The (110) facet of rock salt cesium iodide (5.4 Å slab) was studied in PET-OMAD-S (machine-learned potential), where its surface energy σ equals 0.1 J/m^2.
The (001) facet of sodium sulfate (V) (6.2 Å slab) was studied in PBE, where its surface energy σ equals 0.3 J/m^2.
Within PBE, the (110) surface of ZrPtSi2 (space group Pmn21) (10.0 Å film) is found to have a surface energy σ of 1.1 J/m^2.
The (100) surface of RuCuAl4 (space group I422) (11.9 Å film) was studied in PET-OMAD-S (machine-learned potential), where its surface energy σ equals 1.8 J/m^2.
Within PET-OMAD-S (machine-learned potential), the (100) facet of Cu₄Al₃ (space group C2/m) (12.7 Å slab) is found to have a surface energy σ of 1.6 J/m^2.
Within PBE, the (111) facet of L12-ordered Fe₃Pt (4.3 Å slab) is found to have a surface energy σ of 1.9 J/m^2.
The (010) facet of FeB-type titanium monosilicide (9.1 Å slab) was studied in PBEsol (remark: doubtful: it includes the strain energy of another functional's geometry), where its surface energy σ equals 2.2 J/m^2.
Within PBE, the (100) facet of AgCuAl (space group I4mm) (7.9 Å slab) is found to have a surface energy σ of 1.2 J/m^2.
Within LDA (VWN), the (001) facet of rock salt indium nitride (space group Fm3̄m) (11.6 Å slab) (remark: doubtful: it includes the strain energy of another functional's geometry) is found to have a surface energy σ of 1.1 J/m^2.
The (112̄0) facet of Hf₂Zr₂CN₃ (space group R3m) (8.1 Å slab) was studied in r²SCAN (remark: doubtful: it includes the strain energy of another functional's geometry), where its surface energy σ equals 3.1 J/m^2.
Within PBEsol, the (11-20) surface of WSiC2 (space group R3m) (4.6 Å film) is found to have a surface energy σ of 2.2 J/m^2.
Within EAM (force field), the (001) facet of MgAg₂ (space group Cmcm) (11.9 Å slab) is found to have a surface energy σ of 0.7 J/m^2.
Within PBEsol, the (110) facet of LiRuGa₂ (space group Fm3̄m) (6.4 Å slab) (remark: doubtful: it includes the strain energy of another functional's geometry) is found to have a surface energy σ of 1.2 J/m^2.
The (010) facet of tantalum pentoxide (Ta₂O₅) (space group Cmmm) (19.5 Å slab) was studied in r2SCAN+D3(BJ)-ATM, where its surface energy σ equals 0.9 J/m^2.
Within r²SCAN, the (101̄0) facet of PdAuSn₂ (space group P3̄m1) (11.0 Å slab) (remark: doubtful: it includes the strain energy of another functional's geometry) is found to have a surface energy σ of 0.8 J/m^2.
Within PET-OMat-S+D3(BJ) (machine-learned potential), the (112̄0) facet of GaAlO₃ (space group R3c) (7.4 Å slab) is found to have a surface energy σ of 1.9 J/m^2.
The (100) surface of VW3Ge2Si6 (space group C2/m) (7.9 Å film) was studied in PBEsol, where its surface energy σ equals 2.3 J/m^2.
Within r2SCAN+rVV10, the (100) facet of W₂Mo (space group C2/m) (9.5 Å slab) (remark: doubtful: it includes the strain energy of another functional's geometry) is found to have a surface energy σ of 4.3 J/m^2.
Within MACE-MPA-0 (machine-learned potential), the (110) surface of rock-salt ScS (space group Fm-3m) (3.6 Å film) is found to have a surface energy σ of 0.9 J/m^2.
Within r²SCAN, the (100) surface of Ni3AuIn2 (space group I4mm) (7.8 Å film) (remark: doubtful: it includes the strain energy of another functional's geometry) is found to have a surface energy σ of 1.2 J/m^2.
The (112̄0) facet of GaAl₂Sb₃ (space group P3m1) (6.6 Å slab) was studied in PET-OMAD-S (machine-learned potential), where its surface energy σ equals 0.6 J/m^2.
The (001) facet of CsGaS₂-mC16 (8.3 Å slab) was studied in PET-OMAD-S (machine-learned potential), where its surface energy σ equals 0.4 J/m^2.
Within PBE, the (100) facet of tetragonal strontium nickel tungstate (5.6 Å slab) (remark: not the ground state) is found to have a surface energy σ of 0.8 J/m^2.
Within PBE, the (101̄0) facet of AlCu (space group R3̄m) (6.4 Å slab) is found to have a surface energy σ of 1.0 J/m^2.